Compound	Method	Remark	Workfunction of the detached gate metal [eV]	Work per unit area to separate the interface without relaxation [J m⁻²]
crystalline IrOs/amorphous ZrO2 gate stack, with 2 O/nm² at the interface	r2SCAN meta-GGA	a learned potential made the glass	5.832	1.942